[r2SCAN meta-GGA] Mg on In's site with added H near the interface of amorphous HfO2 on amorphous In2O3, 3.0 Å into the amorphous In2O3 from interface 1 (remark: one site in one model; the glass itself may hold the carrier; its depth differs with its charge; the same calculation in HSE06 missed its lab check): Et − Ev (+2/0), a-In2O3 = 0.45 eV